Simulation summary

1. Ni7Sn (space group P-6m2), -3.6% biaxial strain in the (0001) plane: PBEsol volume 10.9 Å^3/atom
2. Al6N5As (space group R3): rSCAN electron effective mass m* 0.26 m0
3. CdO$_6$Sn$_5$, two-dimensional crystal, -1.6% in-plane biaxial strain: LDA (remark: doubtful) electron affinity χ 3.77 eV
4. tetragonal Co$_2$MoPt (space group P4/mmm): SevenNet-0 (machine-learned potential) (remark: without LO-TO splitting) highest phonon wavenumber at q = 0 (without LO–TO splitting) 193 1/cm
5. orthorhombic Ag$_4$Co (space group Ibam), uniaxially strained by +0.75% along [100]: PBEsol volume 15.9 Å^3/atom
6. tetragonal Al$_2$BiLaO$_6$ (space group P4/mmm): G0W0+BSE refractive index n at 589 nm with electron-hole interaction 2.433
7. cubic AsBa$_4$S$_3$ (space group Pm$\bar{3}$m): PBEsol bulk modulus K 43 GPa
8. BiSb3S3Te3 (space group Imm2): MACE-MPA-0 (machine-learned potential) (remark: doubtful: it relaxed to a cell whose proportions differ from the given one's by over 8%) volume 28.8 Å^3/atom